First-principles data

- Si3N4, PKA on the N sublattice, β-Si3N4, PKA on a threefold axis and bonded to 3 Si, 182-atom supercell, 0 K, recoil direction ~3° from [-1010], 50° from the direction to a bonded neighbor, impact parameter 1.3 Å with the Si atom 1.1 Å ahead, single trajectory, recoil energy 14.3 eV: r2SCAN molecular dynamics ΔE_pot at 28.04 fs (relative to the pristine crystal) 10.89 eV, ΔE_pot at 41.48 fs (relative to the pristine crystal) 12.34 eV, ΔE_pot at 59.02 fs (relative to the pristine crystal) 12.00 eV, ΔE_pot at 87.09 fs (relative to the pristine crystal) 10.79 eV, ΔE_pot at 132.04 fs (relative to the pristine crystal) 9.39 eV, ΔE_pot at 195.2 fs (relative to the pristine crystal) 9.37 eV